First-principles data

r2SCAN+rVV10 gives the IrO2/o-Hf0.5Zr0.5O2/IrO2 stack in short circuit ((001)-oriented Pca2_1 film, O-terminated (100) electrodes) (8 cation planes thick, ordered alloy, rutile IrO2 strained to fit the film, abrupt single-domain model, polarization counted from cubic fluorite, polarized from bottom to top, with one O vacancy in the outermost layer at the bottom interface, one per 79 Å², neutral cell) (remark: not checked against measurements; the film became distorted at an interface) a number of electrons that the defect gives the bottom electrode's own atoms (Bader) of 0.72 and a number of electrons that the defect gives the top electrode's own atoms (Bader) of 0.13.
r2SCAN+rVV10 gives the short-circuited WSi2/o-Hf0.5Zr0.5O2/WSi2 heterostructure (polar Pca2_1 phase, Si-terminated electrodes, all layers (001)-oriented) (8 cation planes thick, ordered alloy, tetragonal WSi2 strained to fit the film, abrupt single-domain model, polarization counted from cubic fluorite, polarized from bottom to top, with one O moved from the film's outermost layer into the electrode at the bottom interface, one per 53 Å², neutral cell) (remark: not checked against measurements) a number of electrons that the defect gives the bottom electrode's own atoms (Bader) of -0.36, a number of electrons that the defect gives the top electrode's own atoms (Bader) of 0.05, a Bader charge of the moved O of -1.59 e and a depth of the moved O past the electrode's first metal plane of 2.17 Å.